{"formula": "bare Pnma-NiSi(010) (shortest cell edge along b)", "case": "surface Ni atom (bonded to 3 Si, and to N of the adsorbate; level with the adsorbate-free surface's top heavy atom) beside reacted NO (split into N (on Ni and Si) and O (on Si)), surface coverage 0.89 nm⁻²", "xc": "r2SCAN on r2SCAN+rVV10 geometries", "remark": "the thin slab distorts; the surface is metastable, as it has a lower form; other products may be lower", "initial-state Bader charge of Ni (no core hole) [e]": -0.21, "final-state Bader charge of Ni, including the core-hole charge [e]": 0.11}